First-principles data

With PET-MAD-S 1.6 (machine-learned potential), we obtain for rhombohedral zinc titanium chloride (ZnTiCl6) [R-3, rhombohedral] a formation energy of -1.56 eV per atom.